Relaxed structures from a DFT study of the reaction TiI4* → TiI3* + I* on Al-terminated Al3Ti(110) precovered with 5.7 C2H5 per nm²

They can include metastable forms and reference structures, such as a clean host or a free molecule. Learned potentials proposed many of the starting structures, and made any amorphous part.

A slab (Al66C16H40Ti18), relaxed in rev-vdW-DF2 with the first 48 atoms held:
140
Lattice="10.842 0 0 -2.7105 12.9145 0 0 0 30" pbc="T T F"
Al 1.355 2.152 6
Al 4.066 2.152 6
Al 6.776 2.152 6
Al 9.487 2.152 6
Al -1.355 6.457 6
Al 1.355 6.457 6
Al 4.066 6.457 6
Al 6.776 6.457 6
Al -1.355 10.762 6
Al 1.355 10.762 6
Al 4.066 10.762 6
Al 6.776 10.762 6
Al 0 0 7.355
Ti 2.711 0 7.355
Al 5.421 0 7.355
Ti 8.132 0 7.355
Ti 0 4.305 7.355
Al 2.71 4.305 7.355
Ti 5.421 4.305 7.355
Al 8.132 4.305 7.355
Al 0 8.61 7.355
Ti 2.711 8.61 7.355
Al 5.421 8.61 7.355
Ti 8.131 8.61 7.355
Al 1.355 2.152 8.71
Al 4.066 2.152 8.71
Al 6.776 2.152 8.71
Al 9.487 2.152 8.71
Al -1.355 6.457 8.71
Al 1.355 6.457 8.71
Al 4.066 6.457 8.71
Al 6.776 6.457 8.71
Al -1.355 10.762 8.71
Al 1.355 10.762 8.71
Al 4.066 10.762 8.71
Al 6.776 10.762 8.71
Ti 0 0 10.066
Al 2.711 0 10.066
Ti 5.421 0 10.066
Al 8.132 0 10.066
Al 0 4.305 10.066
Ti 2.71 4.305 10.066
Al 5.421 4.305 10.066
Ti 8.132 4.305 10.066
Ti 0 8.61 10.066
Al 2.711 8.61 10.066
Ti 5.421 8.61 10.066
Al 8.131 8.61 10.066
Al 1.359 2.146 11.34
Al 9.505 2.149 11.347
Al 6.769 6.457 11.293
Al 1.345 10.761 11.292
Al 6.789 2.171 11.443
Al 1.349 6.439 11.437
Al 6.771 10.774 11.432
Al 4.058 2.173 11.455
Al 9.462 6.42 11.467
Al 4.075 6.485 11.462
Al -1.345 10.724 11.463
Al 4.033 10.807 11.475
Ti 8.15 0.044 12.732
Ti 0.001 4.266 12.719
Ti 5.438 4.32 12.733
Ti 2.675 8.625 12.741
Ti 8.096 8.584 12.735
Ti 0.004 12.912 12.744
Al 8.136 4.257 12.92
Al 2.73 4.366 12.938
Al 8.151 12.814 12.943
Al 5.432 0.131 12.981
Al -0.033 8.495 12.977
Al 5.381 8.719 12.989
Al 1.344 2.136 13.943
Al 6.752 6.465 13.859
Al 1.349 10.773 13.855
Al 9.542 2.126 13.971
Al 1.337 6.426 14.246
Al 6.773 10.776 14.21
Al 6.843 2.145 14.326
Al 4.041 2.255 14.293
Al 4.093 6.532 14.272
Al 9.407 6.455 14.304
Al -1.305 10.711 14.261
Al 4.003 10.788 14.286
H -0.144 9.206 15.929
H 8.119 5.067 15.981
H 2.731 12.153 16.007
H 5.343 7.773 16.108
C -0.964 9.926 16.111
C 6.903 11.436 16.136
H 6.183 12.27 16.13
H 0.777 4.934 16.221
C 1.449 5.809 16.19
C 8.864 5.857 16.191
C 4.554 7.003 16.2
C 3.477 11.355 16.183
C 7.024 2.318 16.348
C 3.61 2.485 16.268
H 2.782 3.217 16.298
H 2.461 5.397 16.321
H -1.855 9.305 16.291
H 7.889 11.916 16.257
H 2.375 0.698 16.549
H 9.103 2.999 16.565
H 6.562 3.284 16.611
H -1.119 5.331 16.636
H 3.673 7.534 16.59
H 2.057 9.751 16.647
H 4.465 2.981 16.75
H 4.334 11.859 16.657
H 8.892 1.248 16.794
H 6.371 1.537 16.776
H 5.845 5.33 16.777
H 7.446 7.435 16.759
C 3.219 1.221 17.029
C 8.421 2.228 16.967
H 4.052 0.502 17.076
H 5.689 9.904 17.129
C 2.896 10.292 17.114
C 4.99 5.905 17.167
C 8.278 6.855 17.19
H 0.15 7.268 17.183
H 0.271 11.376 17.179
C 1.129 6.79 17.316
C 6.61 10.482 17.293
C -0.64 10.782 17.332
H 4.183 5.185 17.364
H 1.868 7.6 17.378
H 3.645 9.537 17.391
H 7.419 9.754 17.441
H 9.027 7.58 17.538
H -1.448 11.485 17.583
H 2.92 1.439 18.069
H 8.395 2.383 18.06
H 5.297 6.323 18.142
H 7.885 6.34 18.083
H 2.515 10.734 18.052
H -0.471 10.152 18.224
H 6.486 11.027 18.245
H 1.117 6.286 18.299
